Calculated properties

Crystal & Case & Theory & Remark & Bader charge of the reacting Ni atom at the transition state [e] & Bader charge of the reacting O atom at the transition state [e] & Bader charge of the reacting C atom at the transition state [e] & Bader charge of the reacting Cl atom at the transition state [e] \\
\hline
clean NiO(100) slab & etch step CCl4(g) → CCl3 (on 2 Ni) + Cl (on 1 Ni), where the CCl3 is held only through its Cl, with no bond from its C to the surface (CCl4 breaking its C-Cl bond), 1.38 nm² slab cell & r²SCAN+rVV10 & no Hubbard U & 1.26 & -1.23 & 0.45 & -0.54 \\